Calculated properties

PET-MAD-S 1.6 (machine-learned potential) predicts that a neutral magnesium-site vacancy in MgY₃Ir₂RhZn₂ (Amm2, #38) (supercell size: 36 atoms, reference: pure elements) has a formation energy of 1.68 eV.
PBEsol predicts that a neutral C vacancy in Zr2PbC (P63/mmc) (32-atom cell, from the pure elements) has a formation energy of 3.19 eV.
PBEsol predicts that a neutral Ni interstitial in Hf6NiSe2 (P31m) (27-atom cell, from the pure elements) has a formation energy of 1.24 eV.
PET-OMat-S (machine-learned potential) gives a neutral manganese antisite on the tungsten site in Ti₅WMn₄ (P4/mmm, #123) (supercell size: 40 atoms, reference: pure elements) a formation energy of -0.42 eV.
AM05 gives a neutral Sn vacancy (site 2 of 3) in Sn3GeO5 (P21) (36-atom cell, from the pure elements) (remark: doubtful: it includes the strain energy of another functional's geometry) a formation energy of 2.13 eV.
r²SCAN+SOC predicts that a neutral arsenic-site vacancy in BaHfAs₂ (R3̄m, #166) (supercell size: 28 atoms, reference: pure elements) (remark: doubtful: it includes the strain energy of another functional's geometry) has a formation energy of 3.21 eV.
LDA gives a neutral aluminum-site vacancy in KNaAl₂Si₂ (P4mm, #99) (supercell size: 48 atoms, reference: pure elements) (remark: doubtful: it includes the strain energy of another functional's geometry) a formation energy of 1.71 eV.
PBEsol predicts that a neutral gallium antisite on the niobium site in NbZn₂Ga (P4/mmm, #123) (supercell size: 32 atoms, reference: pure elements) has a formation energy of 2.36 eV.
r²SCAN+D4 gives a neutral arsenic antisite on the gallium site (site 1 of 2) in In₃Ga₂AlAs₆ (Pm, #6) (supercell size: 24 atoms, reference: pure elements) a formation energy of 2.08 eV.
PBEsol gives a neutral Sn vacancy in SnSi4 (I-4m2) (30-atom cell, Sn-rich) a formation energy of 2.19 eV.
r²SCAN+SOC predicts that a neutral nitrogen-site vacancy in Ca₂AgN (Cmcm, #63) (supercell size: 32 atoms, reference: pure elements) (remark: doubtful: it includes the strain energy of another functional's geometry) has a formation energy of 2.03 eV.
PBEsol gives a neutral ruthenium antisite on the platinum site in WRu₂Pt (P4/mmm, #123) (supercell size: 32 atoms, reference: pure elements) a formation energy of 0.54 eV.
r²SCAN gives a neutral chromium-site vacancy in Cr₄SnSe₈ (F4̄3m, #216) (supercell size: 26 atoms, reference: pure elements) a formation energy of 3.41 eV.
r²SCAN+D3(BJ)-ATM predicts that a neutral sulfur-site vacancy (next to 4 Sc) in YSc₄CuS₈ (R3m, #160) (supercell size: 28 atoms, reference: pure elements) has a formation energy of 5.07 eV.
PBEsol predicts that a neutral ruthenium antisite on the gold site in Y₃RuAu₂ (P4/mmm, #123) (supercell size: 24 atoms, reference: pure elements) (remark: doubtful) has a formation energy of 1.14 eV.
OFR2 gives the neutral gold self-interstitial in AuCu₅Sn₃Bi₃ (P3m1, #156) (supercell size: 36 atoms, reference: pure elements) (remark: doubtful: it includes the strain energy of another functional's geometry) a formation energy of -0.09 eV.
MACE-MPA-0 (machine-learned potential) gives a neutral cobalt-site vacancy (next to 8 Co and 4 Nb) in TaNbCo₅Ni (P4/mmm, #123) (supercell size: 32 atoms, reference: pure elements) a formation energy of 2.06 eV.
MACE-MPA-0 (machine-learned potential) gives a neutral arsenic antisite on the antimony site (site 1 of 5) in In₂Al₄AsSb₅ (P1, #1) (supercell size: 24 atoms, reference: pure elements) a formation energy of -0.34 eV.
r²SCAN gives a neutral tin antisite on the zirconium site (site 2 of 2) in Zr₂Sn (Pnma, #62) (supercell of 24 atoms, under zirconium-rich conditions) a formation energy of 2.31 eV.
HSE06 gives a neutral gold antisite on the scandium site in Sc₂AuAl₃ (R3̄m, #166) (supercell size: 24 atoms, reference: pure elements) (remark: doubtful: it includes the strain energy of another functional's geometry) a formation energy of 1.17 eV.
PBEsol gives a neutral O interstitial in Ca2Au3Ga4Al (P-4m2) (30-atom cell, from the pure elements) a formation energy of -3.13 eV.
PBEsol predicts that a neutral palladium antisite on the magnesium site in Mg₂PdGa₈ (P4/mmm, #123) (supercell size: 33 atoms, reference: pure elements) has a formation energy of -0.33 eV.
r²SCAN gives a neutral barium-site vacancy in BaPd₄B (Pnma, #62) (supercell size: 24 atoms, reference: pure elements) a formation energy of 3.54 eV.
PBEsol gives a neutral copper antisite on the platinum site in Pt₂CuIn (I4/mmm, #139) (supercell size: 32 atoms, reference: pure elements) a formation energy of 0.64 eV.
r²SCAN+rVV10 gives a neutral Mn-on-V antisite in YMnVSi2 (I-4m2) (25-atom cell, from the pure elements) (remark: doubtful) a formation energy of 0.00 eV.
HSE06 gives a neutral Pb-on-Sn antisite in Pb3SnSe3Te (Amm2) (32-atom cell, from the pure elements) (remark: doubtful: it includes the strain energy of another functional's geometry) a formation energy of -0.42 eV.
PBEsol gives a neutral gallium-site vacancy (site 2 of 2) in InGa₆AlN₈ (P4̄m2, #115) (supercell size: 32 atoms, reference: pure elements) a formation energy of 7.40 eV.
PBEsol gives a neutral Pb vacancy (4-fold site) in Pb4F7I (Cmcm) (24-atom cell, from the pure elements) a formation energy of 5.13 eV.
SevenNet-0 (machine-learned potential) gives a neutral aluminum-site vacancy in RhCuAl₂ (Fm3̄m, #225) (supercell size: 32 atoms, reference: pure elements) a formation energy of 0.86 eV.
LDA predicts that a neutral magnesium-site vacancy (next to 2 Ag, 8 Ca and 4 Mg) in Ca₃Mg₂Ag (C2/m, #12) (supercell size: 36 atoms, reference: pure elements) (remark: doubtful: it includes the strain energy of another functional's geometry) has a formation energy of 0.91 eV.
r²SCAN gives a neutral zinc-site vacancy in Mg₃Cu₂Zn₂P₄ (P3̄m1, #164) (supercell size: 33 atoms, reference: pure elements) a formation energy of 0.72 eV.
r²SCAN+rVV10 gives a neutral H interstitial in Rb2NaScBr6 (I4/m) (30-atom cell, from the pure elements) (remark: doubtful: it includes the strain energy of another functional's geometry) a formation energy of 2.24 eV.